Calculated properties

F-43m TaRuSb(100) on F-43m InP(100), fit 2 was studied in r²SCAN+rVV10, where its ideal work of separation (W_sep) equals 2.27 J/m², its minimum interfacial distance equals 2.34 Å and its interfacial dipole shift equals -0.286 eV.
a Dy2O2Te (103)/InP (110) junction was studied in r²SCAN+rVV10, where its ideal work of separation (W_sep) equals 0.884 J/m², its minimum interfacial distance equals 2.29 Å and its interfacial dipole shift equals -0.871 eV.
Within r²SCAN+rVV10, a TaC (100)/TiN (100) junction, coincidence cell 2 is found to have an ideal work of separation (W_sep) of 1.14 J/m², a minimum interfacial distance of 2.28 Å and a contact potential across the interface of 0.756 eV.
a Rb2Se (111)/CaMg2N2 (0001) junction was studied in r²SCAN+rVV10, where its ideal work of separation (W_sep) equals 0.184 J/m², its minimum interfacial distance equals 3.16 Å and its interfacial dipole shift equals -1.28 eV.
Within r²SCAN+rVV10, a Ta2C (0001)/KF (100) junction (remark: this method failed a lab check: work of separation) is found to have an ideal work of separation (W_sep) of 0.506 J/m².
Within r²SCAN+rVV10, a hexagonal La (0001)/ZnGeP2 (110) junction (remark: this method failed a lab check: work of separation) is found to have an ideal work of separation (W_sep) of 2.31 J/m².
P63cm YInO3(11-20) on R-3m SrCN2(01-12) was studied in r²SCAN+rVV10, where its ideal work of separation (W_sep) equals 0.965 J/m², its minimum interfacial distance equals 2.36 Å and its interfacial dipole shift equals 0.749 eV.
the AgMg (110)/Ta2C (0001) interface was studied in r²SCAN+rVV10, where its separation work equals 3.32 J/m², its Wad (capped at 2γ_metal) equals 2.18 J/m², its equilibrium contact angle equals 0 deg and its vertical distance across the interface equals 2.43 Å.